corundum-type divanadium trioxide, point defect Mg_V, 1/16 substitution | PBEsol (remark: doubtful: the cell isn't fully relaxed) | N(E) within ~0.4 eV of EF: 0.544 states/eV per atom | spin polarization around the Fermi energy: 30.52 % | net spin magnetic moment per cell: 15.95 μ_B | max. atomic spin moment ms: 0.971 μ_B
Hf₂TaS₃Se₃, freestanding sheet | vdW-DF-C09 | N(E) within ~0.4 eV of EF: 0.374 states/eV per atom
Ti₂RuNi₂Al₅ (101) surface (No. 123), 5.7 Å thick | r2SCAN+rVV10 | N(E) within ~0.2 eV of EF: 0.661 states/eV per atom
Pt₃NiSe₈ (No. 166), point defect Br_Se (next to 3 Pt), 1/32 substitution | r2SCAN | N(E) within ~0.4 eV of EF: 0.247 states/eV per atom
chalcopyrite zinc germanium diphosphide, point defect Te_Ge, 1/8 substitution | LDA (remark: doubtful: it includes the strain energy of another functional's geometry) | substitution energy E_sub: 2.63 eV
PtAg₅, thin (10-10)-oriented layer, thickness ≈ 13 Å, indexed as {11-20} in the underlying hexagonal cell, Hg substituted for the outermost Ag | HSE06 | N(E) within ~0.2 eV of EF: 0.243 states/eV per atom
manganese aluminum (No. 221) | mBEEF | N(E) within ~0.4 eV of EF: 0.608 states/eV per atom | spin polarization around the Fermi energy: -21.36 % | max. atomic spin moment ms: 2.948 μ_B; vs lab value: MnAl (τ, P4/mmm): ordered moment = 1.94 μB (for Mn)
UPb₂TeO₈ (No. 14) | r2SCAN | formation energy from the elements: -1.97 eV/atom
HNiOCl (11-20) surface (No. 186), 5.0 Å thick | r2SCAN | γ_surf: 0.58 J/m²
mitrofanovite Pt₃Te₄ (11-20) surface, 8.0 Å thick | PBEsol | N(E) within ~0.2 eV of EF: 0.394 states/eV per atom
Al2NP (Pmc21), (110) surface, 9.0 Å film | PBEsol | γ_surf: 0.95 J/m²
Pb3Cd2S5 (C2/m), Sb substituting for Pb (site 1 of 2), 1 in 9 | PBEsol | substitution energy E_sub: 1.44 eV